Ru₂DySiC (#63) by DFT (r2SCAN) -> plasma energy 3.40 eV, RMS Fermi velocity 3.90 ×10⁵ m/s, λ × ρ_0 17.6 ×10⁻¹⁶ Ω m², ħω_p,min 2.81 eV, largest intraband plasma frequency 3.91 eV, ρλ along the most favorable axis 13.5 ×10⁻¹⁶ Ω m²
Ta₄C₃ (tantalum carbide) (#12) by DFT (r2SCAN) -> plasma energy 4.48 eV, RMS Fermi velocity 5.35 ×10⁵ m/s, λ × ρ_0 14.1 ×10⁻¹⁶ Ω m², ħω_p,min 3.69 eV, largest intraband plasma frequency 5.23 eV, ρλ along the most favorable axis 10.3 ×10⁻¹⁶ Ω m²
La2Ni8Sb (Amm2) by DFT (r2SCAN) -> plasma energy 2.26 eV, RMS Fermi velocity 2.09 ×10⁵ m/s, λ × ρ_0 22.0 ×10⁻¹⁶ Ω m², ħω_p,min 1.33 eV, largest intraband plasma frequency 2.78 eV, ρλ along the most favorable axis 14.8 ×10⁻¹⁶ Ω m²
GdScSb (gadolinium scandium antimonide) (#129) by r²SCAN+rVV10 -> plasma energy 2.37 eV, RMS Fermi velocity 3.29 ×10⁵ m/s, λ × ρ_0 30.4 ×10⁻¹⁶ Ω m², ħω_p,min 0.63 eV, largest intraband plasma frequency 2.86 eV, ρλ along the most favorable axis 20.9 ×10⁻¹⁶ Ω m²
HfZrRh6 (P4/mmm) by DFT (r2SCAN) -> plasma energy 5.61 eV, RMS Fermi velocity 5.01 ×10⁵ m/s, λ × ρ_0 8.53 ×10⁻¹⁶ Ω m², ħω_p,min 5.56 eV, largest intraband plasma frequency 5.63 eV, ρλ along the most favorable axis 8.37 ×10⁻¹⁶ Ω m²
CoMn₃AsP₃ (#6) by DFT (r2SCAN) -> plasma energy 1.84 eV, RMS Fermi velocity 2.72 ×10⁵ m/s, λ × ρ_0 42.3 ×10⁻¹⁶ Ω m², ħω_p,min 0.91 eV, largest intraband plasma frequency 2.70 eV, ρλ along the most favorable axis 20.3 ×10⁻¹⁶ Ω m²
BaCa₄Ag₂ intermetallic (#11) by DFT (r2SCAN) -> plasma energy 2.48 eV, RMS Fermi velocity 3.17 ×10⁵ m/s, λ × ρ_0 27.4 ×10⁻¹⁶ Ω m², ħω_p,min 2.22 eV, largest intraband plasma frequency 2.65 eV, ρλ along the most favorable axis 24.2 ×10⁻¹⁶ Ω m²
La₂Si (lanthanum silicide) (#12) by DFT (r2SCAN) -> plasma energy 0.84 eV, RMS Fermi velocity 1.83 ×10⁵ m/s, λ × ρ_0 139 ×10⁻¹⁶ Ω m², ħω_p,min 0.75 eV, largest intraband plasma frequency 0.91 eV, ρλ along the most favorable axis 122 ×10⁻¹⁶ Ω m²
SrRh₃Ge₂ (strontium rhodium germanide) (#191) by DFT (r2SCAN) -> plasma energy 4.71 eV, RMS Fermi velocity 6.55 ×10⁵ m/s, λ × ρ_0 15.9 ×10⁻¹⁶ Ω m², ħω_p,min 2.80 eV, largest intraband plasma frequency 7.14 eV, ρλ along the most favorable axis 7.57 ×10⁻¹⁶ Ω m²
Nb2AuGa (P4/mmm) by DFT (r2SCAN) -> plasma energy 5.21 eV, RMS Fermi velocity 5.34 ×10⁵ m/s, λ × ρ_0 10.3 ×10⁻¹⁶ Ω m², ħω_p,min 4.32 eV, largest intraband plasma frequency 5.60 eV, ρλ along the most favorable axis 8.80 ×10⁻¹⁶ Ω m²
MgIn₆Ga₂ intermetallic (#71) by DFT (r2SCAN) -> plasma energy 7.27 eV, RMS Fermi velocity 11.1 ×10⁵ m/s, λ × ρ_0 11.1 ×10⁻¹⁶ Ω m², ħω_p,min 6.54 eV, largest intraband plasma frequency 8.01 eV, ρλ along the most favorable axis 9.68 ×10⁻¹⁶ Ω m²
Cu₂SbTe (#187) by DFT (r2SCAN) -> plasma energy 7.35 eV, RMS Fermi velocity 9.95 ×10⁵ m/s, λ × ρ_0 9.38 ×10⁻¹⁶ Ω m², ħω_p,min 6.94 eV, largest intraband plasma frequency 8.11 eV, ρλ along the most favorable axis 7.95 ×10⁻¹⁶ Ω m²
ordered Hf₀.₅Zr₀.₅TaSi (#107) by DFT (r2SCAN) -> plasma energy 4.27 eV, RMS Fermi velocity 5.62 ×10⁵ m/s, λ × ρ_0 16.5 ×10⁻¹⁶ Ω m², ħω_p,min 3.54 eV, largest intraband plasma frequency 4.60 eV, ρλ along the most favorable axis 14.9 ×10⁻¹⁶ Ω m²
BaRhIrSi₂ (barium rhodium iridium silicide) (#119) by DFT (r2SCAN) -> plasma energy 3.26 eV, RMS Fermi velocity 6.31 ×10⁵ m/s, λ × ρ_0 30.2 ×10⁻¹⁶ Ω m², ħω_p,min 2.80 eV, largest intraband plasma frequency 4.03 eV, ρλ along the most favorable axis 22.7 ×10⁻¹⁶ Ω m²
CaLa2Pt (R3m) by DFT (r2SCAN) -> plasma energy 1.64 eV, RMS Fermi velocity 2.50 ×10⁵ m/s, λ × ρ_0 48.8 ×10⁻¹⁶ Ω m², ħω_p,min 1.29 eV, largest intraband plasma frequency 1.79 eV, ρλ along the most favorable axis 42.1 ×10⁻¹⁶ Ω m²
ScZnGe2 (I4/mmm) by DFT (r2SCAN) -> plasma energy 5.19 eV, RMS Fermi velocity 7.90 ×10⁵ m/s, λ × ρ_0 15.6 ×10⁻¹⁶ Ω m², ħω_p,min 4.44 eV, largest intraband plasma frequency 5.53 eV, ρλ along the most favorable axis 14.5 ×10⁻¹⁶ Ω m²
Y2TiNi3Ge4 (P-4m2) by DFT (r2SCAN) -> plasma energy 3.17 eV, RMS Fermi velocity 3.88 ×10⁵ m/s, λ × ρ_0 21.9 ×10⁻¹⁶ Ω m², ħω_p,min 1.06 eV, largest intraband plasma frequency 3.81 eV, ρλ along the most favorable axis 15.4 ×10⁻¹⁶ Ω m²
TmRu₄B₄ (thulium ruthenium boride) (#142) by DFT (r2SCAN) -> plasma energy 2.14 eV, RMS Fermi velocity 1.57 ×10⁵ m/s, λ × ρ_0 18.2 ×10⁻¹⁶ Ω m², ħω_p,min 1.80 eV, largest intraband plasma frequency 2.29 eV, ρλ along the most favorable axis 16.1 ×10⁻¹⁶ Ω m²
LaNiRhAs₂ (lanthanum nickel rhodium arsenide) (#129) by DFT (r2SCAN) -> plasma energy 2.51 eV, RMS Fermi velocity 4.10 ×10⁵ m/s, λ × ρ_0 37.3 ×10⁻¹⁶ Ω m², ħω_p,min 2.40 eV, largest intraband plasma frequency 2.56 eV, ρλ along the most favorable axis 33.7 ×10⁻¹⁶ Ω m²
Rb₂TlUTe₄ (rubidium thallium uranium telluride) (#10) by r²SCAN+rVV10 -> plasma energy 1.28 eV, RMS Fermi velocity 2.25 ×10⁵ m/s, λ × ρ_0 76.9 ×10⁻¹⁶ Ω m², ħω_p,min 0.11 eV, largest intraband plasma frequency 1.78 eV, ρλ along the most favorable axis 40.2 ×10⁻¹⁶ Ω m²
Sr₃Ni₄Ir₂ intermetallic (#12) by DFT (r2SCAN) -> plasma energy 2.26 eV, RMS Fermi velocity 2.71 ×10⁵ m/s, λ × ρ_0 31.5 ×10⁻¹⁶ Ω m², ħω_p,min 0.77 eV, largest intraband plasma frequency 3.57 eV, ρλ along the most favorable axis 13.5 ×10⁻¹⁶ Ω m²
CoIrCuGe (cobalt iridium copper germanide) (#216) by DFT (r2SCAN) -> plasma energy 4.92 eV, RMS Fermi velocity 6.66 ×10⁵ m/s, λ × ρ_0 13.8 ×10⁻¹⁶ Ω m²
Zr6Ge2Si (P-62m) by DFT (r2SCAN) -> plasma energy 2.71 eV, RMS Fermi velocity 3.61 ×10⁵ m/s, λ × ρ_0 25.2 ×10⁻¹⁶ Ω m², ħω_p,min 1.72 eV, largest intraband plasma frequency 4.01 eV, ρλ along the most favorable axis 11.4 ×10⁻¹⁶ Ω m²
Zn₇Ga₆ intermetallic (#166) by DFT (r2SCAN) -> plasma energy 7.64 eV, RMS Fermi velocity 10.8 ×10⁵ m/s, λ × ρ_0 9.88 ×10⁻¹⁶ Ω m², ħω_p,min 6.94 eV, largest intraband plasma frequency 7.96 eV, ρλ along the most favorable axis 9.17 ×10⁻¹⁶ Ω m²